We ran r²SCAN on LiIr in P63/mmc and found that its resistivity at 300 K of a square wire 8 nm wide in r2SCAN is 10.5 μΩ cm.
When Ho(IO3)3 in R-3 is calculated with DD-r2SCANH (remark: 4f levels left out), the computed band gap is 6.70 eV.
When CuAs2 in Pa-3 is calculated with r²SCAN, the width of the hyperbolic range of photon energy is 0.00 eV, the chroma C* is 4, the lightness L* is 85, the redness a* is 2, the yellowness b* is -4 and the least plasma energy over polarisations is 5.13 eV.
In experiments on ZrCl2 (phase not stated), the formation enthalpy is -502 kJ/mol, or -1.734 eV/atom (298.15 K). When 3R-ZrCl2 in R3m is calculated with HSE06+D3, the energy of formation is -1.94 eV per atom.
We ran r²SCAN on ordered PbHf0.5Ti0.5O3 in P4mm and found that its density is 9.02 g/cm³, its energy above competing phases is 15 meV/atom and its cohesive energy is 6.02 eV/atom.
When BiPdTe in P3m1 is calculated with r2SCAN+rVV10, from the Fermi surface, the mean plasma frequency is 5.79 eV.
We ran r²SCAN on BaInGa in C2/m and found that its energy of formation is -0.58 eV per atom.
We ran r²SCAN on Ag2ZrTeO6 in R-3 and found that its volume is 12.3 Å³ per atom.
When LaBiGeO5 in Cc is calculated with r²SCAN, the volume is 15.8 Å³ per atom.
When HgSb2 in P-3m1 is calculated with GGA-PBEsol, the density is 8.86 g/cm³ and the states at Fermi level is 0.36 per eV per atom.
We ran r²SCAN on CsCuSnS3 in P2221 and found that its density is 4.47 g/cm³, its energy above competing phases is 68 meV/atom and its cohesive energy is 3.51 eV/atom.
We ran r²SCAN on Ta2NiH in C2/m and found that its highest vibration at Γ, without the longitudinal shift is 1266 cm⁻¹, its lowest optical vibration is 75 cm⁻¹ and its frequency of H in step with its own copies is 1194 cm⁻¹.
We ran r2SCAN+rVV10 on MoO3·H2O in Cmcm and found that its net moment is 0.00 μB per atom.
We ran optB86b-vdW on MgGa2As2S4 in P-3m1 and found that its volume is 22.1 Å³ per atom.
We ran PBEsol, from the optical spectrum on ZrPtP in P-6m2 (wavelength: 633, thickness: 10) and found that its plasma energy of the free electrons is 4.63 eV.
When LiV3Au2H4 in P4/mmm is calculated with r²SCAN, the volume is 10.1 Å³ per atom.
We ran r²SCAN on ordered Cs0.2Na0.2Li0.6Cl in Pmc21 (remark: without LO-TO splitting) and found that its top optical phonon is 445 cm⁻¹.
We ran r2SCAN with spin-orbit coupling on demicheleite-(I) (BiSI) in Pnma and found that its spin splitting at the valence edge in r2SCAN is 0.000 meV, its Rashba coefficient of the valence edge in r2SCAN is 0.00 eV Å, its spin splitting at the conduction edge in r2SCAN is 0.000 meV, its Rashba coefficient of the conduction edge in r2SCAN is 0.00 eV Å and its valley splitting of the valence edge in r2SCAN is 0.000 meV.
When Li2IrSb in F-43m is calculated with r2SCAN+rVV10, the energy of formation is -0.46 eV per atom.
We ran GGA-PBEsol on Na5PS4Br2 in Amm2 and found that its energy of formation is -1.08 eV per atom.
When Sc2AsI2 in P-3m1 is calculated with DFT-LDA, the density is 5.38 g/cm³ and the states at Fermi level is 0.32 per eV per atom.
When Heusler HoPd2In is calculated with r²SCAN (remark: 4f levels left out), the computed band gap is 0.00 eV.
We ran r²SCAN on LiPd4InGe in P4/mmm and found that its net moment is 0.00 μB per atom.
When ScTc3C in Pm-3m is calculated with r²SCAN, the density is 8.30 g/cm³, the cohesive energy is 6.20 eV/atom and the states at Fermi level is 0.624 per eV per atom.
We ran HSE on Rb2PtO in P4/mmm and found that its net moment is 0.00 μB per atom.
We ran r2SCAN, from the Fermi surface on MoRuP in Pnma and found that its mean plasma frequency is 2.16 eV.
When LuHfSbTe in R3m (wavelength: 800, thickness: 10) is calculated with GGA-PBEsol, the chroma C* is 8, the share of sunlight that a flat surface absorbs is 48 %, the share of daylight that a film 10 nm thick passes is 38 % and the width of the hyperbolic range of photon energy is 0.00 eV.
We ran r²SCAN on reidite-type hafnium orthosilicate and found that its mean electron mass is 5.34 electron masses.
When Sr(PF6)F in P4212 is calculated with HSE, the computed least direct gap is 9.79 eV.
We ran HSE06, of the electrons alone, at long wavelengths on Y(SeO3)F in P21/m and found that its birefringence is 0.206 and its refractive index is 1.639.
Experiment gives Sr2UO5 (P21/c) a density of 6.08 g/cm³ (294.65 K). We ran r²SCAN on Sr2UO5 in P21/c and found that its density is 6.30 g/cm³, its energy above competing phases is -10 meV/atom and its cohesive energy is 6.31 eV/atom.
When Li5PS4Br2 in P1 (temperature: 300) is calculated with Boltzmann equation in PET-MAD, on a structure that the potential relaxed and DFT didn't, the mean lattice thermal conductivity at 300 K by the Boltzmann equation in a learned potential is 1.49 W/(m K), the lattice thermal conductivity in its best direction at 300 K by the Boltzmann equation in a learned potential is 1.67 W/(m K), the lattice thermal conductivity in its worst direction at 300 K by the Boltzmann equation in a learned potential is 1.33 W/(m K), the ratio of the best direction's lattice thermal conductivity to the worst's at 300 K by the Boltzmann equation in a learned potential is 1.25, the mean lattice thermal conductivity with one isotope of each element at 300 K by the Boltzmann equation in a learned potential is 1.50 W/(m K) and the mean width of the phonons, as a share of their frequency, at 300 K by the Boltzmann equation in a learned potential is 5.1 %.